DFT results

According to HSE, the sulfur-platinum pair (SSi–PtSi) in diamond cubic silicon (space group #227) (charge +1, spin 1/2, about C1 symmetry, nucleus: Si with 3 Si at 2.34 to 2.37 Å and 1 Pt at 2.35 Å, 2.35 Å from the atom with the most spin) (remark: rough, as it's sensitive to the k-mesh; the isotropic part lacks core polarization) has an eigenvalue of A(²⁹Si) closest to zero of -93.8 MHz, a median-magnitude eigenvalue of A(²⁹Si) of -95.4 MHz and a largest-magnitude principal value of the ²⁹Si hyperfine tensor of -161 MHz. According to HSE, rhodium replacing silicon (RhSi) in 4H-silicon carbide (space group #186) (4H polytype, charge -2, spin 3/2, on the hexagonal site of Si, about C3v symmetry, nucleus: Si with 4 C at 1.83 to 1.90 Å, 3.08 Å from the atom with the most spin, mean of 3 alike) (remark: the isotropic part lacks core polarization) has an eigenvalue of A(²⁹Si) closest to zero of -2.96 MHz, a median-magnitude eigenvalue of A(²⁹Si) of -3.40 MHz and a largest-magnitude principal value of the ²⁹Si hyperfine tensor of -3.57 MHz.